Simulation summary

crystal & space group & system & method & result \\
\hline
AlGaMgSe$_{2}$Te$_{2}$ & C2 & - & DFT-PBEsol & bulk modulus 33 GPa \\
Cu$_{3}$Pd & - & (100) thin film, slab thickness of about 7 Å & DFT (LDA) & electron work function 5.08 eV \\